Calculated properties

Formula & Symmetry & Case & Method & Remark & Result \\
\hline
Si(100)-(2×1) passivated with one H per dimer atom (two per dimer) & - & etch step (*Si)2(*SiH)SiH + H(g) → (*Si)(*SiH)SiH2 + *Si• (H• breaking the Si-Si back bond), simulation cell with a 1.18 nm² cross-section parallel to the surface & rev-vdW-DF2//r2SCAN+rVV10 & not checked against measurements & energy of the product relative to the separated reactants -1.07 eV \\
SiO$_{2}$ (amorphous, ordinary density, from bond switching) & - & one triplet O2 molecule & PBE0-D3(BJ) on r2SCAN+rVV10 geometries & the same calculation in r2SCAN+rVV10 missed its lab check on average over such films; the glass is a bond-switching model; the search can miss sites where the gas takes an electron or reacts; in some cells a structure isn't fully relaxed & 5-cell median of the bottleneck energy on the easiest diffusion path through the glass, relative to the most stable site 0.82 eV \\
ZrO$_{2}$:Mg (Pca2₁, 3.12% cation-site substitution, 1.56% of O sites vacant for charge balance) & - & coherently strained (001) film, -2% biaxial, disorder represented by one Zr$_{31}$MgO$_{63}$ quasirandom cell, single ferroelectric domain, 1-axis long, 3-axis parallel to the fluorite-referenced polarization & PBEsol & not checked against measurements & e$_{31}$ -0.47 C/m²; e$_{32}$ -1.83 C/m²; e$_{15}$ -0.02 C/m²; e$_{24}$ 0.90 C/m² \\
wurtzite AlN & - & $\mathrm{Ca_{Al}}$, M$_{tot}$ = 1 μ_B at q = 0, M$_{tot}$ = 0 μ_B at q = -1 & HSE06 & - & ΔQ in the one-dimensional configuration coordinate diagram (0/-1) 1.48 amu^½ Å; ΔR$_{max}$ between charge states 0 and -1 0.14 angstrom \\
sapphire (Al$_{2}$O$_{3}$) & - & $\mathrm{V_{O}}$, M$_{tot}$ = 1 μ_B at q = -1, M$_{tot}$ = 0 μ_B at q = -2 & HSE06 & one charge is never the lowest (negative U) & (1-/2-) CTL above the VBM 7.83 eV; (1-/2-) CTL below the CBM 0.28 eV \\
monoclinic HfO$_{2}$ & P2$_{1}$/c & $\mathrm{H_{i}}$-$\mathrm{Sr_{Hf}}$ associate, total spin moment of 1 μB in the +2 charge state and 0 μB in the +1 charge state, with a metastable structure in the +1 charge state & HISS & such values missed their lab check & vertical transition energy for radiative electron capture, initial charge state +2 4.20 eV \\
(0001) surface of β-Si$_{3}$N$_{4}$ bearing 6.0 NH$_{2}$ and 6.0 NH per square nanometer & - & band of the N-H stretch of NH bonded to two Si (one mode per cell) at the reacting site after the step N-H* + MoCl5 → N-MoCl4* + HCl, cell covering 1.5 square nanometres & rev-vdW-DF2 & not checked against measurements; the product may have lower forms & IR intensity per cell with the field normal to the surface 22 km/mol \\
4H-SiC(000-1) with all other sites capped by H & - & reaction AlCl3(g) → AlCl2* + Cl* (dissociative adsorption) at two neighbouring top atoms (bare C and bare C), cell cross-section 0.98 nm² parallel to the surface & ωB97M-V//r2SCAN+rVV10 & not checked against measurements & pre-reaction adsorption energy, negative when bound -3.64 eV \\
barium- and tantalum-doped TiO$_{2}$ anatase (1 Ba and 2 Ta in place of titanium in 16 formula units) & - & most stable of the configurations tested, unstressed, P1 space group, axes in the ideal anatase setting with a ≤ b & r2SCAN+rVV10 & this method missed its lab check; the cell is polar, so this may be a frozen ferroelectric's response & soft phonon frequency for polarization along a 245 cm^-1; wavenumber of the soft transverse optical phonon polarised along b 255 cm^-1; soft-mode wavenumber along c 319 cm^-1; relative contribution of the soft mode to the lattice dielectric constant along a 0.12; relative weight of the soft mode in the phonon part of the permittivity (E ∥ b) 0.10; soft-mode dielectric strength normalised to the sum over all polar phonons (E ∥ c) 0.14 \\
Mo$_{2}$Ni$_{6}$P$_{3}$ (molybdenum nickel phosphide) & Pmmn & after r2SCAN structural relaxation, unit cell with a < c < b & LAK & - & average carrier speed at the Fermi level 1.86 ×10⁵ m/s \\
gaseous SiH3OCH3 & - & - & PBE0-D3(BJ) & - & permanent electric dipole moment 1.08 D; HOMO energy level -8.21 eV; calculated ΔE$_{HOMO}$-LUMO 8.01 eV; ZPE 175.9 kJ/mol; standard-state entropy at 298 K 297 J/(mol K) \\
isolated system of one neutral manganese atom and one neutral tellurium atom & - & lowest-energy electronic solution found, classical scattering integral over the repulsive part of the pair potential, energy as E$_{CM}$ & scalar-relativistic LDA & not checked against measurements & transport cross section at 100 eV 4.48 Å²; transport cross section at 300 eV 2.81 Å²; transport cross section at 1000 eV 1.48 Å²; transport cross section at 3000 eV 0.780 Å² \\
rs-AlN with 25 cation% Ca and 25 cation% Zr & - & relaxed lattice parameters and positions (zero stress), one Al$_{24}$Ca$_{12}$Zr$_{12}$N$_{48}$ SQS, no configurational averaging & r2SCAN & not checked against measurements & lattice constant a 4.490 angstrom \\
BH3 adsorbed on Rh(111) precovered with 6.0 Cl per nm² & - & 1.01 nm² cell & rev-vdW-DF2 & this method missed its lab check on clean surfaces & binding energy to the surface (negative if bound) -2.04 eV; shift in adsorption energy vs. the clean surface (positive if weaker) 0.64 eV \\
reaction 4/3 RuOF4(g) + 2/3 Si2H6(g) → Ru(s) + 1/3 RuO4(g) + 4/3 SiF4(g) + 2 H2(g) & - & - & optB88-vdW//rev-vdW-DF2 & this method missed its lab check, putting depositions too far uphill & ZPE-uncorrected reaction energy (electronic energies only) -11.02 eV; ΔG$_{rxn}$ (200 °C, each gas at 1 bar) -11.75 eV; ΔG$_{rxn}$ (300 °C, each gas at 1 bar) -11.89 eV; ΔG$_{rxn}$ (400 °C, each gas at 1 bar) -12.03 eV \\
bare Cu(111) slab & - & isopropoxodimethylaluminium adsorbed on a full inhibitor layer of acetic acid (bound by AcOH → C2H3O2* + ½ H2; 6.7 per nm²), cell footprint 1.48 nm² & optB88-vdW//r2SCAN+rVV10 & not checked against measurements; the inhibitors move aside, over an unknown barrier & molecular adsorption energy (negative if bound) -0.66 eV \\
clean TiSi$_{2}$(001) with the C54 structure & - & reaction Ru(tmm)(CO)3 → Ru(tmm)(CO)2* + CO* (Ru(tmm)(CO)3 = tricarbonyl(trimethylenemethane)ruthenium) at a full inhibitor layer of acetic acid (bound by AcOH → C2H3O2* + H*; 3.2 per nm²), less one molecule per cell,, cell footprint 1.57 nm² & optB88-vdW//r2SCAN+rVV10 & not checked against measurements; a spectator ligand has slipped on or left its metal; from a constrained structure, not a true saddle; its electronic state is in doubt; the slab has a lower form & activation energy from the adsorbed state 0.78 eV \\
bare W(110) slab & - & triethylaluminium adsorbed on a full inhibitor layer of (dimethylamino)trimethylsilane (bound by SiMe3(NMe2) → SiC5H14N* + ½ H2; 2.0 per nm²), less one molecule per cell,, 1.48 nm² surface unit cell, gas-phase pressure of 10 Pa & transition-state theory on optB88-vdW//r2SCAN+rVV10 & not checked against measurements; with estimated vibrations & log10 of the equilibrium fractional coverage by the intact molecule at 250 °C, ignoring reactions 0.0 \\
Ge & Fd-3m & glide on (111) with slip vector 1/2[1-10], on the shuffle plane, hole density n$_{h}$ = 10×10²⁰ /cm³ (free carriers) & PBEsol on r2SCAN geometries & not checked against measurements & γ$_{us}$ (normal and lateral relaxation) 1155 mJ/m² \\
H(ads) on CoSi(100) with Co/Si termination and 8.5 Cl(ads) per nm² already present & - & 1.17 nm² of surface per periodic cell & rev-vdW-DF2 & the surface itself rearranges & nearest surface Co distance from adsorbate H 1.63 angstrom \\
surface reaction H$_{2}$(ad) → 2 H(ad) on Ir(111) with coadsorbed CH$_{2}$CHCH$_{2}$ (1.9 nm⁻²) & - & 1.03 nm² of surface per periodic cell & rev-vdW-DF2 & this method missed its lab check on clean surfaces' barriers; the saddle is mainly another motion than the bond's breaking & reaction barrier measured from the adsorbed reactant 0.14 eV; transition-state energy relative to the separately adsorbed products 0.95 eV; energy of the activated complex relative to the reactant in the gas phase 0.06 eV \\
lanthanum-doped Hf$_{0.5}$Zr$_{0.5}$O$_{2}$, monoclinic P21/c polymorph, 6.25% cation-site substitution, 1.56% of O sites vacant as compensation & - & +2% biaxial strain relative to the polar phase's (111) plane, lowest-energy orientation for this phase, one Hf$_{15}$Zr$_{15}$La$_{2}$O$_{63}$ SQS cell & r2SCAN+rVV10 & - & mass density 8.090 g/cm^3; effective IR-active phonon frequency 326 cm^-1 \\
InGaZnO$_{4}$ in a low-density amorphous state at 4.75 g/cm³ & - & O atom (bonded to 1 In, 1 Ga and 1 Zn at 1.81 to 2.09 Å), pristine, quenched model 2 & HSE06 on r2SCAN geometries & such values missed their lab check; a learned potential made the glass & oxygen-17 quadrupolar coupling C_Q 5.73 MHz \\
AlH(iPr-amd) adsorbed on Al/Co-terminated CoAl(110) & - & iPr-amd: N,N'-diisopropylacetamidinate & rev-vdW-DF2 & - & Bader net charge Q$_{ads}$ 0.68 e; ΔWF on adsorption, 1.6 nm² per adsorbate -1.15 eV; largest harmonic frequency of the adsorbed species 3066 cm^-1 \\
H–O bond cleavage in adsorbed OH, leaving H* and O*, on NiSi$_{2}$(111) with Si termination & - & - & harmonic transition-state theory on rev-vdW-DF2 & this method missed its lab check on barriers & log10 of the forward rate constant in s⁻¹ at 200 °C -2.0; log10 of the forward rate constant in s⁻¹ at 300 °C 0.5; log10 of the forward rate constant in s⁻¹ at 400 °C 2.3; log10 of the reverse reaction rate per site in s⁻¹ at unit coverages and 300 °C 6.9 \\
sinoite (Si$_{2}$N$_{2}$O) & - & $\mathrm{Cu_{Si}}$, charge +1, spin 2, about C1 symmetry, nucleus: Si with 1 O at 1.61 Å and 3 N at 1.71 to 1.74 Å, 3.15 Å from the atom with the most spin, mean of 2 alike & DD-PBE0 on HSE06 geometries & the isotropic part lacks core polarization & ²⁹Si a$_{iso}$ 7.89 MHz; anisotropic part b of the silicon-29 hyperfine interaction (where A∥ = a + 2b) -0.23 MHz \\
gaseous AgH⁻ & - & doublet, anion of: silver monohydride & ωB97X-D3(BJ) & - & Ag partial atomic charge (Hirshfeld) -0.70 e; H partial atomic charge (Hirshfeld) -0.30 e; integrated spin density on the Ag atom (Hirshfeld partitioning) 0.90; integrated spin density on the H atom (Hirshfeld partitioning) 0.10 \\
HfF4(100) & - & reaction Hf* + F* + Ga(NMe2)3(g) → Hf(NMe2)* + GaF(NMe2)2(g) at a top Hf atom (originally bonded to 6 F), 1.52 nm² cell & HSE06-D3(BJ)//r2SCAN+rVV10 & not checked against measurements & reaction energy of the ligand's uptake -0.06 eV \\
W(110)/Al(111) bcc/fcc interface & - & listed bottom to top, common cell with 14:15 surface unit cells, peak strain 1.6%, successive crystals' close-packed directions rotated 11° & LAK + Landauer transport & the same calculation in r2SCAN missed its lab check; an idealized interface & specific resistance 2.53 fΩ m²; average reflection probability R for electrons incident from the lower W side 59.3 %; 1 − T̄ for electrons incident from the upper Al (T̄ = mean transmission probability) 80.3 %; conductance per area from the Landauer formula 0.2762 ×10¹⁵ S/m² \\
α-In$_{2}$Se$_{3}$-structured In$_{2}$S$_{3}$ single layer & - & at +4% biaxial strain, uniform polarization reversal at fixed lattice, at the transition state & r2SCAN+rVV10 & not checked against measurements & length of the shortest In–S bond at the 6-coordinated In site 2.54 angstrom; longest In–S bond distance at the 6-coordinate In site 3.34 angstrom \\
3R-MoS$_{2}$ & - & $\mathrm{Ta_{Mo}}$ & r2SCAN+rVV10 & - & Q$_{Bader}$(Ta), q = -1 1.84 e \\
amorphous mixed oxide of indium, gallium and zinc in the atomic proportions 1:3:2 & - & Ga atom (neighbours O at 1.82, 1.84, 1.84 and 1.86 Å; nearest metal Zn at 2.99 Å; 4.49 Å from the defect) at an O vacancy (charge +1; the missing O was bonded to 2 Ga and 2 Zn; nearest metals Zn at 1.6 Å, Ga at 1.8 Å, Ga at 2.3 Å, Zn at 2.4 Å and Ga at 3.4 Å) & r2SCAN & a learned potential made the glass; this form is never the stable one in HSE06 & s-channel spin population in the atom's projector augmented-wave sphere 0.003 electrons; α minus β p-electron population in the atom's PAW sphere 0.003 electrons; local d spin magnetization in the PAW sphere 0.001 electrons \\